Calculated properties

With HISS, we obtain for an In vacancy near the interface of Al2O3 on In-terminated InP(001) (0.2 Å into the InP from interface 1, the upper cation-terminated (001) face of InP against Al2O3, at a site bonded to 3 O + 2 P) (remark: one site in one model; one charge is only metastable; includes a wider rearrangement of the stack; not converged with the cell's size; a charge may be bound only by the small cell; the same calculation in HSE06 missed its lab check) an energy of the -1/-2 transition level relative to the valence-band edge of InP of -0.34 eV.